monoclinic AsB₃GaN₃ [Cm, monoclinic] | PBE+D3(BJ) | volume: 12.0 Å³/atom